Simulation summary

Task: estimate the DFT (PBEsol) result for Fe3NiP4 (Pm).
Answer: cell volume per atom 11 Å^3/atom

Task: estimate the DFT (PBE) result for 2H-Ag (+1% uniaxial strain along [0001]).
Answer: mean lateral strain ε_lat -0.298 %

Task: estimate the SevenNet-0+D3(BJ) (machine-learned potential) result for Sr2HfZrO6 (Fm-3m).
Answer: E_f -3.4 eV per atom

Task: estimate the MS2 result for TiVW2N2 (C222).
Answer: calculated electronic band gap 0.0 eV

Task: estimate the LDA+U result for GdNi5 (P6/mmm) (-1.5% uniaxial strain along [11-20]).
Answer: calculated electronic band gap 0.0 eV

Task: estimate the DFT (PBEsol) result for Sr2HfSnO6 (I4/m).
Answer: effective mass of electrons 0.37 mₑ

Task: estimate the PET-OMAD-S (machine-learned potential) result for TaNb5C2N4 (C2/m).
Answer: lowest zone-center optical phonon frequency (negative if imaginary) -70.15 cm-1

Task: estimate the PBE+U result for RbPCrO4 (Pna21).
Answer: maximum atom-resolved spin moment 3.730 μB